Simulation summary

Al2CuPt3 (P3m1) by r2SCAN => cell parameter a 2.833 Å, c lattice constant 12.66 Å, crystallographic density Dx 13.26 g/cm3, mean nearest-neighbour distance 2.554 Å, shortest bond length from Cu to its first coordination sphere 2.616 Å, first-shell Cu bond distance (max.) 2.833 Å
AuNb2 (P-1) by r2SCAN => cell parameter a 3.443 Å, lattice parameter b 5.505 Å, c lattice constant 6.187 Å, crystallographic density Dx 11.88 g/cm3, mean nearest-neighbour distance 2.793 Å, mean interatomic distance between niobium and its 10 nearest neighbouring atoms 2.896 Å
AuPtBa2 (Amm2), at 1.5 gigapascals by r2SCAN => cell parameter a 4.722 Å, c lattice constant 11.78 Å, crystallographic density Dx 9.088 g/cm3, mean nearest-neighbour distance 3.139 Å, shortest bond length from Pt to its first coordination sphere 2.979 Å, change in cell volume -3.422 %
Al6Ir2CoTi3 (Cmmm), at 5 gigapascals by r2SCAN => cell parameter a 4.038 Å, lattice parameter b 12.11 Å, c lattice constant 6.901 Å, crystallographic density Dx 7.370 g/cm3, mean nearest-neighbour distance 2.566 Å, shortest bond length from Ir to its first coordination sphere 2.498 Å